Crystal	Symmetry	Theory	Remark	Pugh's ductility index (B/G)	Speed of longitudinal sound waves [km s⁻¹]	Shear wave velocity [km s⁻¹]	Mean sound speed [km s⁻¹]	θ_Debye [K]	Minimum lattice thermal conductivity κ_min [W/(m·K)]
Zn₂CuRhBa₄	#187	r2SCAN+rVV10	metallic, and in good metals electrons carry most of the heat	3.39	2.33	1.07	1.21	108	0.23
ScMg4Pt15	P4/mmm	DFT-r2SCAN	metallic, and in good metals electrons carry most of the heat	2.32	4.43	2.32	2.59	311	0.82
Ti₃YBa₂O₈	#123	r2SCAN+U	metallic, and in good metals electrons carry most of the heat	1.84	6.45	3.62	4.03	511	1.4
(C₁₂H₁₀O₄N₂)Cl₂	#5	r2SCAN+rVV10	-	2.81	4.16	2.04	2.29	311	0.95
GaPd₉Hf₂	#123	DFT-r2SCAN	metallic, and in good metals electrons carry most of the heat	2.30	4.87	2.55	2.86	342	0.90
GaPtPdBa	#160	DFT-r2SCAN	metallic, and in good metals electrons carry most of the heat	2.83	3.28	1.61	1.81	188	0.44
BiSbS3	Pnma	r2SCAN+rVV10	-	3.37	2.82	1.30	1.47	146	0.34
GaMn₆MgGe₅	#8	DFT-r2SCAN	metallic, and in good metals electrons carry most of the heat	1.30	4.89	3.02	3.33	401	1.0
Zn₂Hf₂C	#166	DFT-r2SCAN	metallic, and in good metals electrons carry most of the heat	1.83	4.30	2.42	2.69	318	0.80
Bi5Cu4S10	C2/m	DFT-r2SCAN	metallic, and in good metals electrons carry most of the heat	2.28	3.50	1.84	2.06	218	0.51
Ru5AlGe4	P4/mmm	DFT-r2SCAN	metallic, and in good metals electrons carry most of the heat	3.49	5.64	2.57	2.89	362	1.1
NbMn2Ga5	I4/mmm	DFT-r2SCAN	metallic, and in good metals electrons carry most of the heat	1.68	5.06	2.92	3.24	394	1.0
NbRbCl₆	#15	r2SCAN+rVV10	-	1.73	3.08	1.76	1.95	195	0.41
PbFeO₄B	#62	r2SCAN+U	-	1.94	4.39	2.42	2.70	345	0.94
Ga₃PtLa₂	#25	DFT-r2SCAN	metallic, and in good metals electrons carry most of the heat	2.68	3.82	1.91	2.14	222	0.52
Zn₂Pt₃Y	#194	DFT-r2SCAN	metallic, and in good metals electrons carry most of the heat	3.29	3.98	1.85	2.08	242	0.65
Cu₈Ge₃	#12	DFT-r2SCAN	metallic, and in good metals electrons carry most of the heat	3.41	4.66	2.14	2.41	309	0.92
AlCo₂LaC	#63	DFT-r2SCAN	metallic, and in good metals electrons carry most of the heat	1.52	5.19	3.07	3.40	409	1.0
monoclinic AlNbO4	C2/m	DFT-r2SCAN	-	2.69	7.88	3.93	4.41	577	1.7
SnNi₂Tb₆	#71	DFT-r2SCAN	metallic, and in good metals electrons carry most of the heat	2.55	3.22	1.64	1.83	185	0.42
Zn₈Pd₃	#12	DFT-r2SCAN	metallic, and in good metals electrons carry most of the heat	3.40	4.50	2.07	2.33	289	0.83
Zn₃AgTi₂	#123	DFT-r2SCAN	metallic, and in good metals electrons carry most of the heat	2.01	5.10	2.79	3.11	372	0.96
AgLa₅	#123	DFT-r2SCAN	metallic, and in good metals electrons carry most of the heat	1.83	2.87	1.62	1.80	164	0.32
AgMg₂Sr₈	#12	DFT-r2SCAN	metallic, and in good metals electrons carry most of the heat	2.22	2.93	1.56	1.74	147	0.27